Computed values

monoclinic Ga6AsSb5 (Cm), sheared by +0.75% between the [001] and [010] axes by DFT (LDA) -> ΔE vs. the undeformed cell 0.106 meV per atom, tangential stress 0.175 GPa
Pt5Pd2NiSi8 (Pm), +2.4% uniaxial strain along [010] by PET-OMat-S (machine-learned potential) -> ΔE vs. the undeformed cell 3.095 meV per atom, longitudinal stress in uniaxial tension (+) or compression (−) 2.826 GPa
orthorhombic Ca3Ga8 (Immm), under biaxial strain of +1% in the (001) plane by PET-OMat-S (machine-learned potential) -> ΔE vs. the undeformed cell 1.249 meV per atom, mean biaxial stress (tension positive) 0.902 GPa
pre-perovskite PbTiO3 (I4/m), -2% uniaxial deformation along [001] by PET-MAD-S 1.6 (machine-learned potential) -> ΔE vs. the undeformed cell 2.847 meV per atom, longitudinal stress in uniaxial tension (+) or compression (−) -3.112 GPa
Sr2ZrRuO6 (I4/m), +1% biaxial strain in the (001) plane by MACE-MPA-0 (machine-learned potential) -> ΔE vs. the undeformed cell 2.147 meV per atom, mean biaxial stress (tension positive) 2.536 GPa
LaYAl2O6 (R32), -3% biaxial strain in the (10-10) plane, other dimensions held by MACE-MPA-0 (machine-learned potential) (remark: doubtful: the cells may differ in a second way, such as a distortion that only some of them made, so their differences needn't come from the stated change) -> ΔE vs. the undeformed cell 29.98 meV per atom
rutile FeF2, under biaxial strain of -1% in the (001) plane by MACE-MPA-0 (machine-learned potential) -> ΔE vs. the undeformed cell 0.896 meV per atom, mean biaxial stress (tension positive) -1.117 GPa
beta-Ag2Te (P21/c), +1.5% biaxial strain in the (001) plane by PET-OMat-S (machine-learned potential) -> ΔE vs. the undeformed cell 2.169 meV per atom, mean biaxial stress (tension positive) 0.976 GPa